Calculated properties

Ni2 Sn1 Tm1 [P63/mmc, hexagonal]
functional: r2SCAN
formation energy: -0.51 eV per atom

La1 Pd3 Pt2 [Cmmm, orthorhombic]
functional: r2SCAN
formation energy: -0.72 eV per atom

ordered LiBr0.2Cl0.8 [R3m, rhombohedral]
functional: PBE
formation energy: -1.80 eV per atom

B2 Pd3 Pu1 [P6/mmm, hexagonal]
functional: PBE
formation energy: -0.26 eV per atom

K1 Nb2 O6 Rb1 [Cm, monoclinic]
functional: r2SCANh
formation energy: -2.74 eV per atom

Cr1 F4 Na2 [P21/c, monoclinic]
functional: r2SCAN+U
formation energy: -2.87 eV per atom

NaFeF4 [R-3]
functional: r2SCAN+U
formation energy: -2.77 eV per atom

Al1 Cd1 Ga1 Te4 [I-4, tetragonal]
functional: r2SCAN
formation energy: -0.51 eV per atom

Mo1 Te1 Tl1 [P63/mmc, hexagonal]
functional: r2SCAN+rVV10
formation energy: -0.19 eV per atom

CdF2·2H2O [C2/m, monoclinic]
functional: r2SCAN+D4
formation energy: -1.53 eV per atom

Au1 C1 Nb2 [P63/mmc, hexagonal]
functional: r2SCAN
formation energy: -0.47 eV per atom

S1 Tl1 [Immm, orthorhombic]
functional: r2SCAN+rVV10
formation energy: -0.23 eV per atom
experimental value: S1 Tl1 (I4/mcm): formation enthalpy = -52.72 kJ/mol, or -0.2732 eV/atom (298 K)